Simulation summary

With scalar-relativistic CCSD(T), we obtain for a single gas-phase pair of neutral H and N atoms (energy: CM frame, scattering: classical, potential: repulsive part, state: lowest found) (remark: not checked against measurements) a momentum-transfer cross section (at 100 eV) of 0.380 Å², a momentum-transfer cross section (at 300 eV) of 0.143 Å² and a momentum-transfer cross section (at 1000 eV) of 0.0334 Å².